DFT results

[r²SCAN+rVV10] a-SiO2 with a low mass density, reaction Si-O + HCl → Si-Cl + H-O of one molecule with one Si-O bond, local geometry of one site selected for a low transition state: Si–O 1.62 Å, Si–O–Si 129°, 4 O nearest neighbours at the attacked Si, 2 Si at the leaving O (remark: the glass is a bond-switching model): zero-point correction ΔE_ZPE for the intact molecule adjacent to the bond before reaction (vs. isolated molecule and pristine glass) = 0.04 eV